Computed values

## 2H-aluminum nitride, Ga-Hf pair (Ga_{Al}–Hf_{Al}), charge 0, spin 1/2, about C1 symmetry, nucleus: Al with 4 N at 1.90 to 1.92 Å, 2.98 Å from the atom with the most spin
DFT-HSE06 results
remark: the isotropic part lacks core polarization
isotropic component of the aluminum-27 hyperfine interaction: 7.69 MHz
²⁷Al anisotropic hyperfine constant b (A∥ = a + 2b): 7.99 MHz

## corundum (alumina), Tc substitutional on Al, charge +2, spin 1, about C1 symmetry, nucleus: Al with 6 O at 1.81 to 2.04 Å, 2.89 Å from the atom with the most spin
PBEsol on HSE06 geometries results
remark: the isotropic part lacks core polarization
isotropic component of the aluminum-27 hyperfine interaction: 10.8 MHz
²⁷Al anisotropic hyperfine constant b (A∥ = a + 2b): 1.10 MHz